Computed values

When the gas-phase reaction BH → B + H is calculated with a collision-limit estimate on ωB97M-V//PBE0-D3(BJ) (remark: not checked against measurements), the log10 of an upper bound on the high-pressure rate constant in s⁻¹ (200 °C) is -22.6, the log10 of an upper bound on the high-pressure rate constant in s⁻¹ (300 °C) is -15.9 and the log10 of an upper bound on the high-pressure rate constant in s⁻¹ (400 °C) is -11.2. We ran a collision-limit estimate on CCSD(T)//PBE0-D3(BJ) on the gas-phase reaction TeCl2 → TeCl + Cl (remark: not checked against measurements; spin-orbit coupling is treated only roughly) and found that its log10 of an upper bound on the high-pressure rate constant in s⁻¹ (200 °C) is -10.7, its log10 of an upper bound on the high-pressure rate constant in s⁻¹ (300 °C) is -6.1 and its log10 of an upper bound on the high-pressure rate constant in s⁻¹ (400 °C) is -2.9. When the gas-phase reaction SiF3(OSiH3) → SiF3 + OSiH3 is calculated with a collision-limit estimate on r²SCAN-D4//PBE0-D3(BJ) (remark: not checked against measurements), the log10 of an upper bound on the high-pressure rate constant in s⁻¹ (200 °C) is -44.4, the log10 of an upper bound on the high-pressure rate constant in s⁻¹ (300 °C) is -33.5 and the log10 of an upper bound on the high-pressure rate constant in s⁻¹ (400 °C) is -25.7. We ran a collision-limit estimate on PBE0-D3(BJ) on the gas-phase reaction [SiH2]2 → 2 SiH2 (remark: not checked against measurements) and found that its log10 of an upper bound on the high-pressure rate constant in s⁻¹ (200 °C) is -14.0, its log10 of an upper bound on the high-pressure rate constant in s⁻¹ (300 °C) is -8.6 and its log10 of an upper bound on the high-pressure rate constant in s⁻¹ (400 °C) is -4.8. When the gas-phase reaction SeMe(SH) → SeMe + SH is calculated with a collision-limit estimate on ωB97M-V//PBE0-D3(BJ) (remark: not checked against measurements), the log10 of an upper bound on the high-pressure rate constant in s⁻¹ (200 °C) is -9.0, the log10 of an upper bound on the high-pressure rate constant in s⁻¹ (300 °C) is -4.5 and the log10 of an upper bound on the high-pressure rate constant in s⁻¹ (400 °C) is -1.4. We ran a collision-limit estimate on PBE0-D3(BJ) on the gas-phase reaction Zr(MeCp)(NH2)3 → Zr(MeCp)(NH2)2 + NH2 (remark: not checked against measurements) and found that its log10 of an upper bound on the high-pressure rate constant in s⁻¹ (200 °C) is -23.3, its log10 of an upper bound on the high-pressure rate constant in s⁻¹ (300 °C) is -16.0 and its log10 of an upper bound on the high-pressure rate constant in s⁻¹ (400 °C) is -10.9. When the gas-phase reaction BCl(OiPr)2 → B(OiPr)2 + Cl is calculated with a collision-limit estimate on ωB97M(2)//PBE0-D3(BJ) (remark: not checked against measurements), the log10 of an upper bound on the high-pressure rate constant in s⁻¹ (200 °C) is -39.6, the log10 of an upper bound on the high-pressure rate constant in s⁻¹ (300 °C) is -29.6 and the log10 of an upper bound on the high-pressure rate constant in s⁻¹ (400 °C) is -22.6. We ran a collision-limit estimate on PBE0-D3(BJ) on the gas-phase reaction Si(NCO)(OMe)3 → Si(OMe)3 + NCO (remark: not checked against measurements) and found that its log10 of an upper bound on the high-pressure rate constant in s⁻¹ (200 °C) is -39.4, its log10 of an upper bound on the high-pressure rate constant in s⁻¹ (300 °C) is -29.3 and its log10 of an upper bound on the high-pressure rate constant in s⁻¹ (400 °C) is -22.2. We ran a collision-limit estimate on r²SCAN-D4//PBE0-D3(BJ) on the gas-phase reaction Si(OMe)3(acac) → Si(OMe)3 + acac (acac: acetylacetonato) (remark: not checked against measurements) and found that its log10 of an upper bound on the high-pressure rate constant in s⁻¹ (200 °C) is -23.4, its log10 of an upper bound on the high-pressure rate constant in s⁻¹ (300 °C) is -15.6 and its log10 of an upper bound on the high-pressure rate constant in s⁻¹ (400 °C) is -10.1. When the gas-phase reaction TiCl(OH)3 → TiCl(OH)2 + OH is calculated with a collision-limit estimate on ωB97M(2)//PBE0-D3(BJ) (remark: not checked against measurements), the log10 of an upper bound on the high-pressure rate constant in s⁻¹ (200 °C) is -29.3, the log10 of an upper bound on the high-pressure rate constant in s⁻¹ (300 °C) is -21.0 and the log10 of an upper bound on the high-pressure rate constant in s⁻¹ (400 °C) is -15.2. When the gas-phase reaction LaCl2(NCO) → LaCl2 + NCO is calculated with a collision-limit estimate on r²SCAN-D4//PBE0-D3(BJ) (remark: not checked against measurements), the log10 of an upper bound on the high-pressure rate constant in s⁻¹ (200 °C) is -37.2, the log10 of an upper bound on the high-pressure rate constant in s⁻¹ (300 °C) is -27.6 and the log10 of an upper bound on the high-pressure rate constant in s⁻¹ (400 °C) is -20.8. We ran a collision-limit estimate on r²SCAN-D4//PBE0-D3(BJ) on the gas-phase reaction GeMe2 → GeMe + Me (remark: not checked against measurements; a structure keeps a stray imaginary mode) and found that its log10 of an upper bound on the high-pressure rate constant in s⁻¹ (200 °C) is -9.9, its log10 of an upper bound on the high-pressure rate constant in s⁻¹ (300 °C) is -5.1 and its log10 of an upper bound on the high-pressure rate constant in s⁻¹ (400 °C) is -1.7. When the gas-phase reaction PF5 → PF4 + F is calculated with a collision-limit estimate on r²SCAN-D4//PBE0-D3(BJ) (remark: not checked against measurements), the log10 of an upper bound on the high-pressure rate constant in s⁻¹ (200 °C) is -39.8, the log10 of an upper bound on the high-pressure rate constant in s⁻¹ (300 °C) is -29.7 and the log10 of an upper bound on the high-pressure rate constant in s⁻¹ (400 °C) is -22.5. We ran a collision-limit estimate on CCSD(T)//PBE0-D3(BJ) on the gas-phase reaction Ir(EtCp)(C2H4)2 → Ir(EtCp)(C2H4) + C2H4 (remark: not checked against measurements) and found that its log10 of an upper bound on the high-pressure rate constant in s⁻¹ (200 °C) is -3.2, its log10 of an upper bound on the high-pressure rate constant in s⁻¹ (300 °C) is 0.7 and its log10 of an upper bound on the high-pressure rate constant in s⁻¹ (400 °C) is 3.3. We ran a collision-limit estimate on ωB97M-V//PBE0-D3(BJ) on the gas-phase reaction Ta(iBu)Cl4 → TaCl4 + iBu (remark: not checked against measurements) and found that its log10 of an upper bound on the high-pressure rate constant in s⁻¹ (200 °C) is -3.1, its log10 of an upper bound on the high-pressure rate constant in s⁻¹ (300 °C) is 0.9 and its log10 of an upper bound on the high-pressure rate constant in s⁻¹ (400 °C) is 3.8. When the gas-phase reaction [AlH2Br]2 → 2 AlH2Br is calculated with a collision-limit estimate on ωB97M(2)//PBE0-D3(BJ) (remark: not checked against measurements), the log10 of an upper bound on the high-pressure rate constant in s⁻¹ (200 °C) is 4.2, the log10 of an upper bound on the high-pressure rate constant in s⁻¹ (300 °C) is 6.5 and the log10 of an upper bound on the high-pressure rate constant in s⁻¹ (400 °C) is 8.1. When the gas-phase reaction V(NtBu)(OH)3 → V(NtBu)(OH)2 + OH is calculated with a collision-limit estimate on ωB97M(2)//PBE0-D3(BJ) (remark: not checked against measurements), the log10 of an upper bound on the high-pressure rate constant in s⁻¹ (200 °C) is -26.8, the log10 of an upper bound on the high-pressure rate constant in s⁻¹ (300 °C) is -18.7 and the log10 of an upper bound on the high-pressure rate constant in s⁻¹ (400 °C) is -13.1. We ran a collision-limit estimate on CCSD(T)//PBE0-D3(BJ) on the gas-phase reaction AgCl(PH3) → AgCl + PH3 (remark: not checked against measurements) and found that its log10 of an upper bound on the high-pressure rate constant in s⁻¹ (200 °C) is 2.6, its log10 of an upper bound on the high-pressure rate constant in s⁻¹ (300 °C) is 5.1 and its log10 of an upper bound on the high-pressure rate constant in s⁻¹ (400 °C) is 6.9. We ran a collision-limit estimate on r²SCAN-D4//PBE0-D3(BJ) on the gas-phase reaction SiH2(NEt2)2 → SiH2(NEt2) + NEt2 (remark: not checked against measurements) and found that its log10 of an upper bound on the high-pressure rate constant in s⁻¹ (200 °C) is -17.5, its log10 of an upper bound on the high-pressure rate constant in s⁻¹ (300 °C) is -10.8 and its log10 of an upper bound on the high-pressure rate constant in s⁻¹ (400 °C) is -6.1. When the gas-phase reaction Cd(NEtMe)2 → Cd(NEtMe) + NEtMe is calculated with a collision-limit estimate on PBE0-D3(BJ) (remark: not checked against measurements), the log10 of an upper bound on the high-pressure rate constant in s⁻¹ (200 °C) is -1.9, the log10 of an upper bound on the high-pressure rate constant in s⁻¹ (300 °C) is 2.0 and the log10 of an upper bound on the high-pressure rate constant in s⁻¹ (400 °C) is 4.7. When the gas-phase reaction ZnMePh → ZnMe + Ph is calculated with a collision-limit estimate on ωB97M(2)//PBE0-D3(BJ) (remark: not checked against measurements), the log10 of an upper bound on the high-pressure rate constant in s⁻¹ (200 °C) is -20.6, the log10 of an upper bound on the high-pressure rate constant in s⁻¹ (300 °C) is -13.7 and the log10 of an upper bound on the high-pressure rate constant in s⁻¹ (400 °C) is -8.9. We ran a collision-limit estimate on PBE0-D3(BJ) on the gas-phase reaction WO2F2 → WOF2 + O (remark: not checked against measurements) and found that its log10 of an upper bound on the high-pressure rate constant in s⁻¹ (200 °C) is -57.0, its log10 of an upper bound on the high-pressure rate constant in s⁻¹ (300 °C) is -44.0 and its log10 of an upper bound on the high-pressure rate constant in s⁻¹ (400 °C) is -34.8. When the gas-phase reaction TaCl4Br → TaCl3Br + Cl is calculated with a collision-limit estimate on PBE0-D3(BJ) (remark: not checked against measurements), the log10 of an upper bound on the high-pressure rate constant in s⁻¹ (200 °C) is -21.0, the log10 of an upper bound on the high-pressure rate constant in s⁻¹ (300 °C) is -14.3 and the log10 of an upper bound on the high-pressure rate constant in s⁻¹ (400 °C) is -9.6. We ran a collision-limit estimate on ωB97M(2)//PBE0-D3(BJ) on the gas-phase reaction BiMeCl2 → BiCl2 + Me (remark: not checked against measurements) and found that its log10 of an upper bound on the high-pressure rate constant in s⁻¹ (200 °C) is -5.9, its log10 of an upper bound on the high-pressure rate constant in s⁻¹ (300 °C) is -1.8 and its log10 of an upper bound on the high-pressure rate constant in s⁻¹ (400 °C) is 1.1.